HSE06 run on tetragonal Ba4GeAs (space group P4/mmm) finished: volume per atom = 42 Å^3/atom
r²SCAN+rVV10 run on triclinic MgZnSeS (space group P1) finished: volume per atom = 22 Å^3/atom
r²SCAN run on 3R-YCuO2 finished: volume per atom = 15 Å^3/atom
r²SCAN+SOC run on trigonal NbWSiC3 (space group P3m1) finished: volume per atom = 12 Å^3/atom